monoclinic LaYTa₂O₈ (No. 3), W replacing Ta (site 1 of 2), 1-in-4 replacement / DFT-PBE / cell spin magnetic moment 1 μB / maximum spin magnetic moment on a single atom 0.664 μB
hexagonal ordered InTe₀.₅Se₀.₅ (No. 186), Pb replacing In (next to 1 In and 3 Te), 1-in-16 replacement / rev-vdW-DF2 (remark: doubtful: the moment doesn't fit the electron count, so bands are partly filled on this k-mesh) / cell spin magnetic moment 0.556 μB / maximum spin magnetic moment on a single atom 0.086 μB
orthorhombic Li₂S (No. 71), neutral Li monovacancy, (110)-oriented, in-plane biaxial strain of +3.6%, supercell size 24 atoms / DFT-PBE (remark: doubtful) / cell spin magnetic moment 0.327 μB / maximum spin magnetic moment on a single atom 0.045 μB
hexagonal Li₂SrHfGe₂ (No. 189), neutral Sr monovacancy, supercell size: 36 atoms / DFT-PBEsol (remark: doubtful: the moment doesn't fit the electron count, so bands are partly filled on this k-mesh) / cell spin magnetic moment 0.812 μB / maximum spin magnetic moment on a single atom 0.178 μB
tetragonal ordered CsCl₀.₅Br₀.₅ (No. 123), O replacing Cl, 1-in-8 replacement / DFT-PBEsol / cell spin magnetic moment 0.998 μB / maximum spin magnetic moment on a single atom 0.671 μB
hexagonal HAl₅O₈ (No. 186), Zn replacing Al (site 1 of 3), 1-in-10 replacement / DFT-PBE / cell spin magnetic moment 0.969 μB / maximum spin magnetic moment on a single atom 0.205 μB
monoclinic ordered HfSe₁.₅Te₀.₅ (No. 11), neutral Se monovacancy (site 1 of 3), supercell size: 24 atoms / PBE+D3(BJ) (remark: doubtful: the moment doesn't fit the electron count, so bands are partly filled on this k-mesh) / cell spin magnetic moment 1.659 μB / maximum spin magnetic moment on a single atom 0.246 μB
ice VIII (H2O) (I41/amd), N substituting for O, 6.25% N / PBE+D3(BJ) / cell spin magnetic moment 1 μB / maximum spin magnetic moment on a single atom 0.348 μB
hexagonal WO3 (P6/mmm), neutral W vacancy, 24-atom cell / DFT (LDA) (remark: doubtful: the moment doesn't fit the electron count, so bands are partly filled on this k-mesh) / cell spin magnetic moment 2.499 μB / maximum spin magnetic moment on a single atom 0.341 μB
trigonal MoVS₂Te₂ (No. 156), neutral vanadium monovacancy, supercell size: 24 atoms / DFT-HSE06 / cell spin magnetic moment 1.203 μB / maximum spin magnetic moment on a single atom 0.837 μB
rhombohedral ZrGe₅N₈ (No. 166), neutral N self-interstitial, supercell size: 28 atoms / AM05 (remark: doubtful) / cell spin magnetic moment 0.248 μB / maximum spin magnetic moment on a single atom 0.086 μB
tetragonal ordered Ge₀.₅Si₀.₅O₂ (No. 113), N replacing O (next to 2 Ge and 1 Si), x_N = 6.25% / DFT-PBEsol / cell spin magnetic moment 1 μB
CoF2 (P42/mnm), Al substituting for Co, 1 in 8 / DFT-PBE (remark: doubtful: the moment doesn't fit the electron count, so bands are partly filled on this k-mesh) / cell spin magnetic moment 2.682 μB / maximum spin magnetic moment on a single atom 2.542 μB
hexagonal Y₃SiF₅ (No. 189), neutral Y monovacancy, supercell size: 27 atoms / DFT (LDA) (remark: doubtful) / cell spin magnetic moment 0.962 μB
layered LiCoO₂, Cl replacing O, 1-in-14 replacement / DFT-r2SCAN / cell spin magnetic moment 1 μB / maximum spin magnetic moment on a single atom 0.397 μB
half-Heusler TaFeSb (F-43m), neutral Fe-on-Sb antisite, 24-atom cell / LAK (remark: doubtful: the moment doesn't fit the electron count, so bands are partly filled on this k-mesh) / cell spin magnetic moment 3.337 μB / maximum spin magnetic moment on a single atom 3.163 μB